With LAK, we obtain for the (11-20) surface of CsInO2 (P63/mmc) (8.5 Å slab) an E_vac − E_CBM of 1.57 eV.

Calculations on the (001) surface of scheelite LuVO4 (5.5 Å slab) with GGA-PBEsol yield an E_vac − E_CBM of 4.49 eV.

Calculations on the (010) surface of HgZn5Te6 (Cm) (19.5 Å slab) with HSE06@PBE yield an E_vac − E_CBM of 3.61 eV.

Calculations on an ultrathin sheet of Hg3B2O6 (R-3c) (layer count 2) with HSE06@PBE yield an E_vac − E_CBM of 3.28 eV.

With HSE06@PBE, we obtain for the (11-20) surface of CdZnS2 (R3m) (4.0 Å slab) an E_vac − E_CBM of 3.46 eV.

Experiment gives HfO2 (phase not stated) an electron affinity of 2.5 eV. Calculations on the (001) surface of monoclinic HfO2 (7.8 Å slab) with PW91 yield an E_vac − E_CBM of 2.81 eV.

Calculations on a (001) surface slab of ZnWO4 (thickness ≈ 7 Å, Se substituted for the outermost O) with GGA-PBEsol yield an E_vac − E_CBM of 4.43 eV.

Experiment gives BN (cubic, F-43m) an electron affinity of -0.3 eV. With GGA-PBEsol, we obtain for the (110) surface of BN (F-43m) (6.4 Å slab) an E_vac − E_CBM of 4.44 eV.

With GGA-PBEsol, we obtain for the (10-10) surface of hexagonal BaCl2 (13.9 Å slab) an E_vac − E_CBM of 2.24 eV.

With GGA-PBE, we obtain for the (11-20) surface of CaCd2P2 (P-3m1) (4.3 Å film) an E_vac − E_CBM of 3.55 eV.

Calculations on an ultrathin sheet of W2Se3S (Cm) (1L) with PBE+D3(BJ) yield an E_vac − E_CBM of 3.51 eV.

Calculations on the (111) surface of vacancy-ordered double perovskite K2PtBr6 (17.3 Å slab) with SCAN yield an E_vac − E_CBM of 4.96 eV.